PBE gives a (100)-oriented surface of Au₃Pd (C2/m) (14.1 Å thin film) an E_surf of 0.91 J m-2. PBEsol gives the (10-10) surface of wurtzite CdS (P63mc) (10.7 Å film) an E_surf of 0.39 J m-2. r2SCAN+rVV10 gives the (111) surface of Pt3Cd (Pm-3m) (11.5 Å film) (remark: doubtful: it includes the strain energy of another functional's geometry) an E_surf of 1.67 J m-2. PET-MAD-S 1.6 (machine-learned potential) predicts that a (11-20)-oriented surface of Ca₂SbCl (P3m1) (11.4 Å thin film) has an E_surf of 0.54 J m-2. PET-OMat-S (machine-learned potential) predicts that a (11-20)-oriented surface of TiZrN₂ (P-6m2) (4.6 Å thin film) has an E_surf of 2.10 J m-2. LDA gives the (100) surface of LaNi2P2 (I4/mmm) (7.9 Å film) (remark: doubtful: it includes the strain energy of another functional's geometry) an E_surf of 1.51 J m-2. r2SCAN predicts that a (0001)-oriented surface of RuCo₃ (P6₃/mmc) (8.0 Å thin film) (remark: doubtful: it includes the strain energy of another functional's geometry) has an E_surf of 2.11 J m-2. PBEsol predicts that the (110) surface of TiRuTe (F-43m) (8.6 Å film) has an E_surf of 1.51 J m-2. PET-MAD-S 1.6 (machine-learned potential) gives a (001)-oriented surface of AlScN₂ (I4₁/amd) (4.2 Å thin film) an E_surf of 1.58 J m-2. r2SCAN predicts that a (100)-oriented surface of neighborite (sodium magnesium fluoride) (8.2 Å thin film) (remark: doubtful: it includes the strain energy of another functional's geometry) has an E_surf of 0.81 J m-2. PBEsol predicts that the (110) surface of Rb2BrI (P4/mmm) (17.7 Å film) has an E_surf of 0.08 J m-2. MACE-MPA-0 (machine-learned potential) predicts that a (100)-oriented surface of AlIn₂Sc₂N₅ (C2/m) (18.3 Å thin film) has an E_surf of 1.73 J m-2. PET-MAD-S 1.6 (machine-learned potential) predicts that a (111)-oriented surface of fluorite calcium fluoride (15.9 Å thin film) has an E_surf of 0.50 J m-2. Experiment gives the (111) surface of CaF2 (Fm-3m) a surface energy of 0.45 J/m² (single crystal, (111) face, low temperature, cleavage). PET-OMAD-S (machine-learned potential) gives a (10-10)-oriented surface of Sn₂AuLi (P-3m1) (7.4 Å thin film) an E_surf of 0.62 J m-2. WC gives the (001) surface of W2MoSi6 (C2/m) (4.5 Å film) (remark: doubtful: it includes the strain energy of another functional's geometry) an E_surf of 2.69 J m-2. PET-OMAD-S (machine-learned potential) gives a (010)-oriented surface of GaAlLu₂B₈ (Amm2) (13.8 Å thin film) an E_surf of 2.46 J m-2. revPBE predicts that a (010)-oriented surface of tungsten diphosphide (Cmc2₁) (5.6 Å thin film) (remark: doubtful: it includes the strain energy of another functional's geometry) has an E_surf of 1.19 J m-2. PW91 gives a (110)-oriented surface of chalcopyrite cadmium germanium arsenide (12.6 Å thin film) (remark: doubtful: it includes the strain energy of another functional's geometry) an E_surf of 0.50 J m-2. PBEsol gives a (100)-oriented surface of Ga₃PAs₂ (Imm2) (7.9 Å thin film) an E_surf of 0.74 J m-2. PET-OMat-S (machine-learned potential) gives a (0001)-oriented surface of α-quartz-type beryllium fluoride (8.7 Å thin film) an E_surf of 0.83 J m-2. PBE predicts that a (110)-oriented surface of AlGaTa₂ (Pmmm) (11.6 Å thin film) (remark: doubtful: it includes the strain energy of another functional's geometry) has an E_surf of 1.60 J m-2. PBEsol gives a (110)-oriented surface of tantalum pentoxide (Cmmm) (7.4 Å thin film) an E_surf of 0.66 J m-2. SevenNet-l3i5 (machine-learned potential) predicts that the (11-20) surface of Cs2O (R-3m) (4.3 Å film) has an E_surf of 0.16 J m-2. r2SCAN predicts that the (110) surface of MgHgS2 (P4/mmm) (16.3 Å film) has an E_surf of 0.33 J m-2.